Simulation summary

[DFT-PBEsol] Ir3Co4 [I4/mmm] (remark: doubtful: it relaxed to a cell whose proportions differ from the given one's by over 8%): density of states within about 0.4 eV of the Fermi level = 1.294 states/eV per atom, spin polarisation near the Fermi level = -14.85 %, largest spin moment on one atom = 1.502 μB
[DFT-PBEsol] ordered MgS0.5Se0.5(010) surface [Pmmn], 16.0 Å slab: mean distance to the nearest neighbour = 2.601 Å, distance between the film's outermost nuclei = 13.64 Å, shortest distance between two atoms = 2.520 Å
[PET-OMAD-S (machine-learned potential)] Hf2Pt9In [P4/mmm]: volume = 15.8 Å³/atom
[hybrid DFT (HSE06)] InAl3P2As2 [R3m], (11-20) surface, 6.0 Å film: mean distance to the nearest neighbour = 2.387 Å, distance between the film's outermost nuclei = 4.634 Å, shortest distance between two atoms = 2.315 Å